DFT-LDA run on 2H-vanadium diselenide finished: average DOS within approximately ±0.2 eV of the Fermi level = 0.822 states/eV per atom, spin polarization near EF = -16.78 %, highest spin magnetic moment among all atomic sites = 0.431 μB
r²SCAN run on HgPb3Te4 [Pm] finished: mean bond length between the Pb site and its 4 nearest neighbours = 3.164 Å
evGW@r2SCAN run on HgYCsBr6 [P312], under 1 GPa pressure finished: calculated direct band gap = 4.770 eV
BLYP+D4 run on Hg2Be2STe3 [Pmm2] (remark: doubtful: the gap is so narrow that the bands may be crossed or inverted) finished: calculated direct band gap = 0.079 eV
RPA@r2SCAN run on RbKBr2 [Fm-3m] finished: formation energy from the elements = -2.05 eV/atom
HSE run on BiCaN [Pmmn] finished: formation energy from the elements = -0.41 eV/atom
r²SCAN run on K2Tl3InBr6 [C2] finished: cell volume per atom = 36.8 Å³/atom
HSE run on NbTaHf [P3m1] (remark: doubtful: it includes the strain energy of another functional's geometry) finished: formation energy from the elements = 0.10 eV/atom
HSE run on Tl2AgKO2 [Cm] finished: calculated band gap = 1.18 eV
MS2 run on Zr6NiInGa [P-6] (remark: doubtful: it includes the strain energy of another functional's geometry) finished: formation energy from the elements = -0.39 eV/atom
HSE run on AgPt6Sb [Fm-3m], lattice fixed to that of Pt6CuSb (remark: without LO-TO splitting) finished: highest Γ-point phonon frequency = 216 cm⁻¹
optB88-vdW run on MgGeSe2 [P-3m1] finished: bulk modulus K = 56 GPa